First-principles data

MnN (P63/mmc) by r²SCAN → ΔE_f -0.58 eV/atom
Ni1.25Mg0.75GeO4 (Fd-3m), statistically disordered mixed crystal by r2SCAN+U → net spin moment m_s 0.00 μ_B/atom
F-43m AlSb(100) on P-4m2 InGaSb2(001) [zincblende (100)], fit 4 by r2SCAN+rVV10 → ideal work of separation 1.85 J m⁻²
tetragonal SrIr4B4 (strontium iridium boride) (P4_2/n) by r²SCAN → magnitude of the Ir quadrupole coupling constant 219 MHz, highest nuclear quadrupole resonance frequency of iridium 122 MHz
triclinic RbPu2O6 (rubidium plutonium oxide) (P-1) by r²SCAN → first-neighbor distance r(Pu–O) 1.88 Å, first-neighbor distance r(Rb–O) 3.10 Å
monoclinic intermetallic FePt8Al2 (C2/m) by r2SCAN + SOC → orbital moment μ_L of Fe for b-axis magnetisation 0.055 μ_B, iron orbital moment m_orb for the [0.76 0 1] spin direction 0.061 μ_B
orthorhombic Ti2Mn2Ir2GaAl (C222) by r²SCAN → electric field gradient V_zz at Mn -0.47 ×10²¹ V/m², magnitude of the Mn quadrupole coupling constant 3.79 MHz, highest nuclear quadrupole resonance frequency of manganese 1.13 MHz, electric field gradient V_zz at Ir -2.50 ×10²¹ V/m², EFG asymmetry parameter η at the Ir site 0.40
orthorhombic intermetallic TaV4Al3 (Pmmm) by r2SCAN + SOC → magnetocrystalline anisotropy coefficient 0.11 MJ/m³, MAE 0.021 meV per magnetic atom
Ni7Pt5 (C2/m) by r²SCAN → mean atoms-in-molecules (AIM) basin volume for Ni 10.4 Å3, mean atoms-in-molecules (AIM) basin volume for Pt 16.2 Å3
orthorhombic Cu2SnSeS2 (Cmc2_1) by GW (G₀W₀@HSE06) → calculated E_g (direct) 0.76 eV
hexagonal intermetallic Sc6FeGa2 (P-62m) by r2SCAN + SOC → magnetocrystalline anisotropy coefficient -0.071 MJ/m³, MAE -0.082 meV per magnetic atom
3R-calcium digermanide, positive charge carriers (holes) by HSE06 + SOC → S (900 K, doping 1e+18 cm⁻³) -48 μV K⁻¹, S (900 K, doping 1e+19 cm⁻³) -48 μV K⁻¹, S (900 K, doping 1e+20 cm⁻³) -43 μV K⁻¹, S (900 K, doping 1e+21 cm⁻³) 21 μV K⁻¹
monoclinic SrGa2O4 (strontium gallate) (P2_1), vanadium replacing Ga, 2a (0.22, 0.67, 0.72) by r2SCAN with HSE06 band edges (remark: further charges may be stable) → emission FWHM at 300 K for hole capture in charge state +1 0.75 eV
tetragonal MnNi9Sb2 (manganese nickel antimonide) (P4/mmm) by r2SCAN + SOC → magnetocrystalline anisotropy coefficient 0.42 MJ/m³, MAE 0.19 meV per magnetic atom, anisotropy field 2.1 T, magnetic hardness parameter κ 1.46, upper bound on (BH)_max 49 kJ/m³
tetragonal Rh2WO6 (rhodium tungsten oxide) (P4_2/mnm) by HSE06 + SOC → intrinsic carrier density at 600 K 1.9e+15 per cm³
rhombohedral intermetallic BaAu6Zn12 (R-3m) by r²SCAN → magnitude of the Au quadrupole coupling constant 109 MHz, highest nuclear quadrupole resonance frequency of gold 60.5 MHz